Simulation summary

Calculations on a nanosheet of HfSSe (space group No. 8) (2 layers) with r2SCAN+D3(BJ) yield an energy of cleavage of 0.3 J/m².